Simulation summary

1. Al5GaWO12 [P1]: PBE ΔH_f -2.6 eV atom⁻¹
2. Zn6SiGeO2 [Imm2, no. 44]: LDA (remark: doubtful: it includes the strain energy of another functional's geometry) ΔH_f -0.3 eV atom⁻¹